## Sb₂SSeTe [R3m]
PBE+D3(BJ) results
remark: without LO-TO splitting
highest zone-center phonon frequency: 230 cm⁻¹